DFT results

La$_5$Cu$_4$Zn (P4/mmm, #123)
functional: r2SCAN
shear modulus: 22.4 GPa
elastic modulus (E): 59.2 GPa
transverse contraction ratio: 0.32
ρ: 6.82 g/cm3
bulk modulus: 55.2 GPa
universal elastic anisotropy index: 0.03